First-principles data

compound; system; theory; remark; energy of the uncleaved crystal above the bulk monoclinic phase (space group P21/c) [meV per cation]
substrate-free film of 2 cation planes cleaved parallel to (111) from a rhombohedral HfO₂ crystal (R3); 5.1 × 5.1 × 5.1 Å cell setting, bare surfaces identified by the as-cleaved polarization direction; r²SCAN+rVV10; not checked against measurements; 189.1